compound & space group & case & functional & workfunction [eV] \\
\hline
Ti2TaRu3 & Cmmm & (010) surface, 13.0 Å film & r²SCAN & 4.58 \\